Computed values

At the GFN1-xTB (tight binding) level, InAlGa2As2P2 in Pm, no. 6 shows an enthalpy of mixing ΔH$_{mix}$ from the Pmm2 end members InGa$_3$As$_2$P$_2$ and InAl$_3$As$_2$P$_2$ of -26.91 meV atom⁻¹.